DFT results

[r2SCAN meta-GGA] Pb₂PtZr₅ (I4/mcm, No. 140): total magnetic moment per atom = 0.00 μB/atom
[r2SCAN meta-GGA] Ir₃TiO₈ (Immm, No. 71): crystal density = 9.81 g/cm³, E_compound − E_competing phases = 42 meV per atom, atomization energy per atom = 5.57 eV/atom, D(EF) = 0.36 per eV per atom
[r²SCAN+rVV10] MoWHf₄Te₄ (Cmmm, No. 65): ΔEf = -0.58 eV/atom
[r²SCAN, from the optical spectrum] Li5Sn2Bi (P4/nmm), wavelength: 1550, thickness: 10: Drude plasma frequency = 5.16 eV
[r²SCAN+rVV10] AlZn₃LiO₈H₈Br₄Cl₂ (P1, No. 1): crystal density = 3.42 g/cm³, E_compound − E_competing phases = 22 meV per atom, atomization energy per atom = 3.57 eV/atom
[r²SCAN+rVV10] NiGeS (Pbca): cutoff MFP giving half of the total lattice thermal conductivity at 300 K by the BTE with the r2SCAN meta-GGA = 82.1 nm, proportion of heat-carrying phonon scattering due to four-phonon interactions in an r2SCAN BTE calculation at 300 K = 3.0 %
[DFT (PBEsol)] K₃RbO (P6₃/mmc, No. 194): total magnetic moment per atom = 0.00 μB/atom
[r2SCAN meta-GGA] WTaPS (Pmm2, No. 25): B0 = 222 GPa
[r2SCAN meta-GGA] Ta₂MgLiHO₄ (P-6c2, No. 188): ΔEf = -2.23 eV/atom
[SCAN] GaBa₃Te₄I (I4/mcm, No. 140): ΔEf = -1.55 eV/atom
[HSE06 hybrid DFT] barium orthotitanate (P2₁/c, No. 14): calculated Eg = 5.73 eV
[r2SCAN meta-GGA] Li₁₈ZnNi₃Mn₄C₈O₂₄F₁₈ (P-1, No. 2) (remark: the magnetic order is undecided): total magnetic moment per atom = 0.18 μB/atom
[r2SCAN meta-GGA] Nb₂B₂C (P-6m2, No. 187): Fermi-surface variation of the superconducting energy gap Δ calculated with r2SCAN = 71 %, clean-limit coherence length (r2SCAN) = 42 nm, intrinsic London penetration depth calculated with r²SCAN = 63 nm, twice the first moment of the Eliashberg function α²F(ω) in r2SCAN = 1150 meV², Allen-Dynes logarithmic average frequency ωln calculated with the r2SCAN functional = 28.8 meV, Bc(0 K) = 96 mT
[r²SCAN+U] Zn2Ni3O8 (C2/m): r2SCAN+U BTE 4ph share of heat-carrying phonon scattering at T = 300 K = 6.1 %, enhancement of lattice thermal conductivity by isotopic purification at 300 K (r2SCAN+U) = 2.2 %
[r2SCAN meta-GGA] Tl₂Sb₂O₉P₂ (P2₁, No. 4): crystal density = 5.33 g/cm³, atomization energy per atom = 4.58 eV/atom
[r²SCAN+rVV10] ZrNi2Be3 (P6/mmm): minimum directional plasma frequency = 3.71 eV, highest Drude plasma frequency along any direction = 6.47 eV, ωp,a = 3.71 eV, plasma frequency along the b axis = 3.71 eV, c-axis plasma frequency = 6.47 eV, square root of the Fermi-surface average of v_F² = 4.31 10⁵ m/s